DFT results

compound; space group; case; theory; remark; relaxation volume (charge +3, Fermi level at the valence band top) [Å³]; relaxation volume (charge +3, Fermi level at the conduction band bottom) [Å³]; slope of the formation energy with tensile biaxial strain in the (001) plane (charge +3, Fermi level at the valence band top, minimum over orientations) [meV/%]; slope of the formation energy with tensile biaxial strain in the (001) plane (charge +3, Fermi level at the valence band top, maximum over orientations) [meV/%]; slope of the formation energy with tensile strain under uniaxial stress along [110] (charge +3, Fermi level at the valence band top, minimum over orientations) [meV/%]; slope of the formation energy with tensile strain under uniaxial stress along [110] (charge +3, Fermi level at the valence band top, maximum over orientations) [meV/%]
3C-SiC; F-43m; O on C's site next to interstitial H, in its lowest form at each charge; DD-r2SCAN; "the pair may not be bound; not checked against measurements"; 1.0; 0.1; -44; -9; -47; 16